Simulation summary

Task: estimate the result of a mean-field microkinetic model on RPBE//rev-vdW-DF2 (worse than guessing on published processes) for rhodium thermal ALD on the Rh(100) surface by alternating Rh(CH₂CHCH₂)(CO)₂ and H₂O pulses (doses: 10 Pa for 2 s then 100 Pa for 10 s, with 5 s purges) (remark: this model missed its lab check; the model has no sink for the precursor's carbon, so any that stays limits growth; no sign that the precursor is stable; saturation is unsure, as dense layers rebuild the surface).
Answer: highest temperature of the ALD window (scanned from 50 to 400 °C) 400 °C